TaSnSe2S2, free-standing 2D crystal | SevenNet-0 (machine-learned potential) | alloy formation energy referenced to the corresponding TaSnS4 and TaSnSe4 sheets: -10.90 meV per atom